Computed values

Formula & Symmetry & Case & Functional & Remark & Result \\
\hline
AgSr$_4$(101) surface & I4/m & thickness t = 11.2 Å & HSE12s & doubtful: it includes the strain energy of another functional's geometry & surface energy γ 0.45 J/m^2 \\
ordered GaAs$_{0.5}$Sb$_{0.5}$(110) surface & Pmn2$_1$ & thickness t = 8.1 Å & r2SCAN meta-GGA & - & E$_{vac}$ − E$_{VBM}$ 4.91 eV \\
Pb$_2$Sb$_2$O$_4$ICl & Amm2 & - & r²SCAN+rVV10 & - & E$_f$ -1.41 eV per atom \\
V8Mo3WNi4 & I4/mmm & - & HSE12 & doubtful: the cell isn't fully relaxed & near-Fermi-level density of states (DOS, window half-width ≈ 0.4 eV) 0.787 states/eV per atom; mixing energy relative to V$_2$MoNi and V$_2$WNi in the P4/mmm structure 10.04 meV per atom \\
VCuMgO$_4$ & Cmcm & $\mathrm{Ti_{V}}$ defect, 1/6 substitution & DFT (PBEsol) & - & lattice constant a 5.702 angstrom; lattice parameter b 8.571 angstrom; c-axis lattice parameter 6.293 angstrom; mean dopant-site bond length (CN = 4) 1.821 angstrom; atomic volume change ΔΩ/Ω$_0$ 0.889 % \\
Ru2B3 & P63/mmc & Ga substituting for B (3-fold site), 2.38% Ga & r2SCAN meta-GGA & - & lattice constant a 2.925 angstrom; c-axis lattice parameter 12.81 angstrom; mean dopant-site bond length (CN = 3) 2.069 angstrom; atomic volume change ΔΩ/Ω$_0$ 1.480 % \\
RhIr$_2$Fe & I-4m2 & - & r2SCAN meta-GGA & - & mean atomic volume 13.7 Å3/atom \\
Heusler Co$_2$FeGe & - & $\mathrm{Al_{Ge}}$ defect, 1/8 substitution & DFT (PBEsol) & - & lattice constant a 5.649 angstrom; mean dopant-site bond length (CN = 8) 2.461 angstrom; atomic volume change ΔΩ/Ω$_0$ -0.094 % \\